Formula & Case & Theory & Remark & Result \\
\hline
hydroxylated m-HfO2(-111) with 2.3 terminal and 2.3 bridging OH plus 2.3 H2O per nm² & etch step *Hf + *OH + HF(g) → *Hf-F + H2O(g) (HF turning OH into H2O), 1.31 nm² cell & r2SCAN+rVV10 & not checked against measurements; a better way to the gas may need less & ΔE_des of the gaseous product 1.18 eV \\
Mo(PhEt)2 adsorbed on Mo(110) precovered with 9.1 O per nm² & 1.75 nm² cell, PhEt: ethylbenzene & r2SCAN+rVV10//rev-vdW-DF2 & the same calculation in rev-vdW-DF2 missed its lab check on clean surfaces; includes a transfer of charge that depends on the cell, and is probably overstated & adsorbate binding energy (negative = attractive) -2.05 eV \\
halite-type GaN with scandium replacing 33.3% of the host cations & stress-free, one quasi-random Ga32Sc16N48 cell & HSE06 on r2SCAN+rVV10 geometries & this method missed its lab check & theoretical band gap (counting any defect levels) 3.05 eV \\
an O vacancy holding one H in amorphous In-Zn oxide (In:Zn = 1:3) & - & HSE06 hybrid DFT & a learned potential made the glass; not checked against measurements & standard deviation among sites of the energy per H to fill the vacancy from gaseous H2, empty vacancy at q = 0, filled vacancy at q = +1, Fermi level at the conduction band edge 0.28 eV; standard deviation among sites of the energy per H to fill the vacancy from gaseous H2, empty vacancy at q = +2, filled vacancy at q = +1, Fermi level at the conduction band edge 0.39 eV \\
a-InGaZnO (In:Ga:Zn = 4:1:1) & Zn atom (neighbours O at 1.89, 2.06, 2.10, 2.16 and 2.18 Å; nearest metal In at 2.96 Å), defect-free, quenched sample 3 & r2SCAN ΔSCF & not checked against measurements; a learned potential made the glass & E_B(Zn 2p) − ⟨E_B(Zn 2p, defect-free film)⟩ -0.19 eV \\
gas-phase reaction CH3CHCCCH2 → CH2CHCCCH2 + H & - & a collision-limit estimate on PBE0-D3(BJ) with Lindemann falloff & not checked against measurements & common logarithm of an upper bound to k in s⁻¹ at 300 °C, N2 bath gas at 100 Pa -11.8 \\
gas-phase reaction InCl2(OMe) → InHCl2 + HCHO & - & transition-state theory on PBE0-D3(BJ) & not checked against measurements & log10(k∞/s⁻¹) at 200 °C -2.5; log10(k∞/s⁻¹) at 300 °C 0.2; log10(k∞/s⁻¹) at 400 °C 2.1 \\
amorphous indium gallium oxide with an atomic In:Ga ratio of 1:1 & In atom (with a share of the trapped electrons; neighbours O at 2.12, 2.34, 2.34, 2.40 and 2.43 Å; nearest metal In at 2.93 Å; 4.24 Å from the defect) at interstitial H (charge -1; as a hydroxyl; nearest metals Ga at 2.5 Å, In at 2.6 Å, Ga at 2.8 Å, In at 3.2 Å and In at 3.3 Å) & r2SCAN meta-GGA & such values missed their lab check, which had only other elements; a learned potential made the glass; metals trap two of the electrons, and in HSE06 such forms are almost never as stable as charge +1 & ¹¹⁵In nuclear quadrupole coupling constant (C_Q) -265 MHz; quadrupolar asymmetry parameter η_Q 0.47 \\